HSE06-D3(BJ)//r2SCAN+rVV10 predicts that the reaction As (adatom) + Ge (top layer) → As (top layer) + Ge (adatom) (an adatom's exchange into the top layer) on clean Si(001)-2×1, with its top layer of Ge (2.36 nm² cell) (remark: not checked against measurements) has an activation barrier of 0.71 eV and a reverse barrier of 0.83 eV.
HSE06-D3(BJ)//r2SCAN+rVV10 predicts that the ligand transfer F* + BCl3 → Cl* + BFCl2, which hands Cl to a top Zr atom (originally bonded to 5 F and 3 O) on m-ZrO$_{2}$(-111) fluorinated to 18.0 F per nm² (surface unit cell of 1.33 nm²) (remark: not checked against measurements; includes a rearrangement after desorption; the starting site has a lower form; the surface is metastable, as it has a lower form) has a desorption energy of the gaseous product of -0.20 eV.
HSE06 predicts that B4-type GaN with 16.7% of its cation sites occupied by Sc, columnar dopant ordering along the c axis (monodomain state, Ga$_{40}$Sc$_{8}$N$_{48}$ cell at its equilibrium lattice parameters) (remark: not checked against measurements) has an elastic constant C11 of 324 GPa, an elastic constant C12 of 140 GPa, an elastic constant C13 of 111 GPa, an elastic constant C33 of 321 GPa and an elastic constant C44 of 90 GPa.
rev-vdW-DF2 gives dissociation of adsorbed WBr3 into WBr2* and Br* on Si-terminated t-WSi2(112) (tetragonal) (remark: this method missed its lab check) an activation barrier from the adsorbed reactant of 0.18 eV.
r2SCAN+rVV10 gives initially clean anatase TiO$_{2}$(101) after adsorption of 2.6 HBr/nm² (surface unit cell of 1.16 nm²) (remark: from a provisional projection) a mean Br-Ti ICOHP (added Br bonded to 1 Ti) of -3.69 eV and a mean Br-Ti bond order ICOBI (added Br bonded to 1 Ti) of 0.86.
r²SCAN gives Zn on Hf's site in HfZrO4 (Pc) (an ordered alloy, in its lowest form at each charge) (remark: a doubtful state; not checked against measurements) a relaxation volume (charge 0) of 4.2 Å³, a slope of the formation energy with tensile biaxial strain in the (001) plane (charge 0) of -7 meV/% and a slope of the formation energy with tensile strain under uniaxial stress along [100] (charge 0) of 34 meV/%.
transition-state theory on HSE06-D3(BJ)//r2SCAN+rVV10 predicts that aniline adsorbed on (101) surface of α-cristobalite SiO$_{2}$ at a coverage of 4.9 OCH$_{3}$ nm⁻² (1.63 nm² surface unit cell) (remark: not checked against measurements) has a Arrhenius activation energy of molecular desorption (250 °C) of 0.54 eV, a log10 of the rate constant of molecular desorption in s⁻¹ (150 °C) of 10.4, a log10 of the rate constant of molecular desorption in s⁻¹ (250 °C) of 11.7, a log10 of the rate constant of molecular desorption in s⁻¹ (350 °C) of 12.5 and a log10 of the rate constant of molecular desorption in s⁻¹ (450 °C) of 13.1.
scalar-relativistic LDA gives the argon–gold neutral-atom pair in isolation (lowest electronic state found, relative to the separated-atom limit) (remark: not checked against measurements) an interaction energy (2.2 Å apart) of 0.401 eV, an interaction energy (2.4 Å apart) of 0.022 eV, an interaction energy (2.6 Å apart) of -0.108 eV, an interaction energy (2.8 Å apart) of -0.141 eV and an interaction energy (3 Å apart) of -0.136 eV.
transition-state theory with Eckart tunneling on PBE0-D3(BJ)//ωB97X-D3(BJ) gives the gas-phase reaction SiH$_{4}$ + HI → SiH$_{3}$I + H$_{2}$ (remark: the same calculation in ωB97M-V missed its lab check on rates) a log10 of the rate constant in cm³ molecule⁻¹ s⁻¹ (100 °C, high-pressure limit) of -31.4, a log10 of the rate constant in cm³ molecule⁻¹ s⁻¹ (200 °C, high-pressure limit) of -27.2, a log10 of the rate constant in cm³ molecule⁻¹ s⁻¹ (300 °C, high-pressure limit) of -24.4 and a log10 of the rate constant in cm³ molecule⁻¹ s⁻¹ (400 °C, high-pressure limit) of -22.5.
PBEsol gives wurtzite-type GaN with magnesium substituted on 16.7% and titanium on 16.7% of the cation sites ((0001) film, -2% epitaxial strain, one Ga$_{32}$Mg$_{8}$Ti$_{8}$N$_{48}$ SQS supercell) (remark: not checked against measurements) a longitudinal sound speed along c at open circuit of 7.83 km/s.
HSE06 predicts that wurtzite AlN containing 16.7 at.% gallium relative to total cations (unstressed, disorder represented by a single Al$_{40}$Ga$_{8}$N$_{48}$ quasirandom cell) (remark: not checked against measurements) has a lattice constant a of 3.117 Å and a lattice constant c of 5.009 Å.
HSE06 gives an O vacancy holding one H in amorphous In2O3 (mean over sites, Fermi level at the conduction band minimum, against ½O2 and ½H2) (remark: a learned potential made the glass; not checked against measurements; only 7 of 21 sites gave a value; some of its traps are shallow in r2SCAN, and may ionise in a larger cell) a formation energy (charge -1) of 4.71 eV.